Q: What does DLPNO-CCSD(T)/CBS//B3LYP-D4 plus ωB97M-V/SMD solvation with no outer waters give for the ligand-exchange equilibrium [B(OH)3] + H3PO4 ⇌ [B(H2PO4)(OH)2] + H2O in water (ligand, in any protonation state: phosphate) (remark: not checked against measurements, and ωB97M-V/SMD's mean absolute error on binding constants is 8.1 log units)?
A: The log Keq at 25 °C is -2.3.

Task: estimate the HSE06 on r2SCAN geometries result for an O atom (neighbours Ga at 1.91 Å (which has 3 O), Zn at 1.99 Å (4 O), Zn at 2.06 Å (5 O), Zn at 2.12 Å (5 O); 2.01 Å from the defect) at an O vacancy (charge +1; the missing O was bonded to 2 In and 1 Ga; nearest metals Ga at 1.3 Å, In at 2.3 Å, In at 3.0 Å, Zn at 3.1 Å and Zn at 3.6 Å) in a-InGaZnO4 (cooling rate 270 K/ps) (remark: a learned potential made the glass; it may ionize in a larger cell; this form is never the stable one in HSE06).
Answer: site-projected s spin magnetisation (PAW sphere) 0.009 electrons and p contribution to the atom's net spin in its projector augmented-wave (PAW) sphere 0.061 electrons

Task: estimate the r²SCAN result for nitrogen on oxygen's site in a stack of monoclinic ZrO2(010) sandwiched between TiN(001) electrodes with 5.5 more oxygen atoms per nm² (in monoclinic ZrO2, 10.0 Å from the outermost electrode layer at interface 1, site with 3 Zr nearest neighbours, areal density 9.2×10¹³ cm⁻²) (remark: one site in one model; not checked against measurements).
Answer: ΔEf at the gate-electrode Fermi level, N2 and O2 molecules as references 4.16 eV

Q: What does r²SCAN give for the O_i–N_Si complex in c-Si (charge +1, Cs symmetry, atom: the defect's N, with 4 Si as neighbours)?
A: The Einstein frequency along the stiffest axis (all other atoms fixed) is 542 1/cm, the Einstein-oscillator wavenumber ν̃_E for one atom vibrating along its second-stiffest axis in an otherwise rigid lattice is 422 1/cm and the single-atom vibrational frequency in the softest direction with all other atoms frozen is 382 1/cm.

Q: What does DLPNO-CCSD(T)/CBS//B3LYP-D4 plus ωB97M-V/SMD solvation with no outer waters and a literature proton hydration energy give for the aqueous-phase reaction H3PO2 = H2PO2⁻ + H⁺ (ligand, in any protonation state: hypophosphite) (remark: the same calculation in ωB97M-V/SMD missed its lab check; the method's mean absolute error on like measurements is 3.2 log units)?
A: The dissociation constant (pKa, 25 °C) is 3.7.

Q: What does TASK on r2SCAN geometries give for the F-43m InP host with germanium incorporated at 1.56% of the phosphorus lattice positions (3.1×10²⁰ cm⁻³) (regular array of uncharged dopant atoms, r2SCAN+rVV10-optimized cell of the undoped host, spin-orbit effects omitted) (remark: not checked against measurements; its carriers are neither clearly free nor bound)?
A: The ΔEC on doping (host-core aligned) is 0.031 eV, the spectral weight retained by the conduction band edge is 99 % and the Ge contribution to the conduction band minimum is 0.5 %.

Q: What does r2SCAN+rVV10 give for tetrakis(dimethylamido)hafnium adsorbed on a full inhibitor layer of hexafluoroacetylacetone (enol) (bound by Hhfac → C5HO2F6* + ½ H2; 2.0 per nm²) on clean tungsten (110) surface (A = 1.48 nm² per cell) (remark: not checked against measurements)?
A: The adsorption energy for molecular (undissociated) adsorption, negative if favorable is -1.08 eV.

Q: What does r²SCAN give for a Ga dangling bond (backed by two As and one O) near the interface of Al2O3 on Ga-terminated GaAs(001) (0.8 Å into the GaAs from interface 1, the upper cation-terminated (001) face of GaAs against Al2O3, total charge 0, reaction: Ga-H + HF → Ga-F + H2) (remark: one path at one site in one model; the start is hardly a minimum; the products have a lower arrangement; only H's modes are counted, with one too many at the saddle; not checked against measurements)?
A: The zero-point energy correction to the forward activation energy, with hydrogen is 0.001 eV, the forward-barrier shift from zero-point motion with deuterium is 0.001 eV, the ZPE correction to the reverse activation energy (H) is 0.073 eV, the ZPE(transition state) − ZPE(final state) for deuterium is 0.051 eV, the zero-point vibrational energy (ZPVE) correction to the energy of reaction, with H is -0.072 eV and the ΔZPE of reaction for D is -0.051 eV.

Task: estimate the HSE06 on r2SCAN geometries result for an O atom (bonded to 2 Ga and 1 Zn; 3.53 Å from the defect) at an O vacancy (charge +2; the missing O was bonded to 1 In and 2 Ga; nearest metals In at 2.2 Å, Ga at 3.0 Å, Ga at 3.0 Å, Zn at 3.1 Å and Ga at 3.4 Å) in non-crystalline In–Ga–Zn oxide with [In]:[Ga]:[Zn] = 1:1:2 (remark: such values missed their lab check; a learned potential made the glass).
Answer: nuclear quadrupole coupling constant C_Q of ¹⁷O 4.78 MHz

Q: What does ωB97M-V//ωB97X-D3(BJ) give for the gas-phase oxidative addition Rh(Me-amd)(CO)2 + H2 → RhH2(Me-amd)(CO)2 (Me-amd: N,N'-dimethylacetamidinate)?
A: The Eckart transmission coefficient for the highest-energy transition state at 100 °C is 1.1, the Eckart transmission coefficient for the highest-energy transition state at 200 °C is 1.1, the Eckart transmission coefficient for the highest-energy transition state at 300 °C is 1 and the Eckart transmission coefficient for the highest-energy transition state at 400 °C is 1.

Task: estimate the transition-state theory on HSE06-D3(BJ)//r2SCAN+rVV10 result for the reaction O-H* + Hf(NMe2)4 → O-Hf(NMe2)3* + HNMe2 (Hf(NMe2)4 = tetrakis(dimethylamido)hafnium) at a full inhibitor layer of (diethylamino)trimethylsilane (bound by SiMe3(NEt2) + H* → SiC3H9* + C4H11N; 2.5 per nm²) on amorphous HfO2 with 6.7 OH per nm² (1.19 nm² cell, gas at 10 Pa) (remark: not checked against measurements; a surface atom is drawn up, over an unknown barrier; one patch of a glass that a learned potential made; the top may be a constrained point on the way into the layer; with estimated vibrations).
Answer: lg(r_net / s⁻¹) per site, competing pathways excluded, T = 150 °C -13.6, lg(r_net / s⁻¹) per site, competing pathways excluded, T = 250 °C -12.0 and lg(r_net / s⁻¹) per site, competing pathways excluded, T = 350 °C -10.9

Q: What does harmonic transition-state theory on r2SCAN+rVV10//rev-vdW-DF2 give for the reaction MoCl4* + Al* → MoCl3* + AlCl* on the Mo(111) surface (remark: the same calculation in rev-vdW-DF2 missed its lab check on barriers; only an estimate, as no saddle converged)?
A: The log10 of the forward rate constant in s⁻¹ at 200 °C, per site at unit coverages is 5.7, the log10 of the forward rate constant in s⁻¹ at 300 °C, per site at unit coverages is 7.1, the log10 of the forward rate constant in s⁻¹ at 400 °C, per site at unit coverages is 8.1 and the base-10 logarithm of the per-site reverse rate constant in s⁻¹ at 300 °C and unit coverages is -9.1.